Simulation summary

Q: What does r²SCAN+rVV10 give for a (001)-oriented In3GaSb4 surface in I-42m (outermost layer a half layer of In, subsurface 2 Sb, from the bulk band edges)?
A: The E_vac − E_CBM is 4.27 eV.

Task: estimate the HSE06 result for a (100)-oriented Ca3Ge2P4 surface in P21/c (outermost layer Ca (out of CaGe), subsurface a half layer of P, Ge, 2 Ca, Ge (out of CaGe) and P, from the bulk band edges).
Answer: E_vac − E_CBM 0.81 eV

Q: What does r2SCAN give for a (103)-oriented Ba3In2O6 surface in I4/mmm (outermost layer Ba, subsurface 2 O, from the bulk band edges)?
A: The E_vac − E_CBM is 2.01 eV.

Task: estimate the HSE06 result for a (001)-oriented PbF4 surface in I4/mmm (outermost layer F, subsurface PbF2, from the bulk band edges).
Answer: E_vac − E_CBM 8.43 eV

Q: What does HSE06 give for a (01-12)-oriented Sr3ZnPtO6 surface in R-3c (outermost layer O, subsurface Sr, from the bulk band edges)?
A: The E_vac − E_CBM is 1.52 eV.

Task: estimate the HSE06 result for a (10-1)-oriented Ca3Al2TiO8 surface in P21 (outermost layer CaAl, subsurface O, from the bulk band edges).
Answer: E_vac − E_CBM 1.16 eV

Task: estimate the HSE06 result for a (102)-oriented KPdPS4 surface in P42/mnm (outermost layer a half layer of P, subsurface S, from the bulk band edges).
Answer: E_vac − E_CBM 3.50 eV

Task: estimate the r2SCAN result for a (001)-oriented kyanite-type Al2GeO5 surface in P-1 (outermost layer 2 O, subsurface Al, from the bulk band edges).
Answer: E_vac − E_CBM 3.26 eV

Q: What does r²SCAN+rVV10 give for a (310)-oriented Ca5TeSe4 surface in I4/m (outermost layer Ca, subsurface Ca3TeSe4, from the bulk band edges)?
A: The E_vac − E_CBM is 2.62 eV.

Task: estimate the r²SCAN+rVV10 result for a (001)-oriented LaBiOSe2 surface in P4/nmm (outermost layer Se, subsurface Bi, from the bulk band edges).
Answer: E_vac − E_CBM 4.75 eV

Task: estimate the HSE06 result for a (001)-oriented alpha-MnMoO4 surface (outermost layer O, subsurface Mo, from the bulk band edges).
Answer: E_vac − E_CBM 4.05 eV

Task: estimate the HSE06 result for the (111) surface of Rb2PtI6 in Fm-3m (ending in RbI3 over Pt, from the bulk band edges).
Answer: E_vac − E_CBM 4.93 eV

Q: What does HSE06 give for the (110) surface of β-SeO2 in Pmc21 (ending in O over SeO, from the bulk band edges)?
A: The E_vac − E_CBM is 3.30 eV.

Q: What does r2SCAN give for a (0001)-oriented MgSn(BO3)2 surface in R-3 (outermost layer a half layer of Mg, subsurface BO3, from the bulk band edges)?
A: The E_vac − E_CBM is 1.34 eV.

Q: What does r2SCAN give for the (100) surface of orthorhombic Sr2Si in Pnma (ending in Sr over Sr, from the bulk band edges)?
A: The E_vac − E_CBM is 1.63 eV.

Task: estimate the r2SCAN result for a (101)-oriented RhAsO4 surface in I41md (outermost layer As, subsurface O, from the bulk band edges).
Answer: E_vac − E_CBM 4.93 eV

Task: estimate the HSE06 result for a (001)-oriented ZnBeSe2 surface in P-4m2 (outermost layer a half layer of Zn, subsurface Se, from the bulk band edges).
Answer: E_vac − E_CBM 2.16 eV

Q: What does r2SCAN give for a (100)-oriented β-ZnB4O7 surface (outermost layer O, subsurface B, from the bulk band edges)?
A: The E_vac − E_CBM is 3.55 eV.

Task: estimate the r²SCAN+rVV10 result for a (010)-oriented Cd(H2PO3)2·H2O surface in P-1 (outermost layer H, subsurface O, from the bulk band edges).
Answer: E_vac − E_CBM 2.38 eV

Task: estimate the HSE06 result for a (103)-oriented stannite Cu2MnSnSe4 surface (outermost layer a half layer of Cu, subsurface Se and Mn, from the bulk band edges).
Answer: E_vac − E_CBM 4.98 eV

Q: What does HSE06 give for a (001)-oriented LaY15O24 surface in C2 (outermost layer YO3, subsurface 2 Y, from the bulk band edges)?
A: The E_vac − E_CBM is 0.38 eV.

Q: What does r²SCAN+rVV10 give for the (010) surface of Cd4Te3S in Pmn21 (ending in Cd2Te2 over CdS, from the bulk band edges)?
A: The E_vac − E_CBM is 4.47 eV.

Q: What does HSE06 give for the (310) face of K3O(NO2) in I4cm (outermost layer O, subsurface a half layer of N, O, K, K and K2O2, from the bulk band edges)?
A: The E_vac − E_CBM is 1.84 eV.

Task: estimate the r²SCAN+rVV10 result for the (1110) surface of Cd5TeS4 in I-4m2 (ending in Cd5TeS4 over Cd5TeS4, from the bulk band edges).
Answer: E_vac − E_CBM 4.78 eV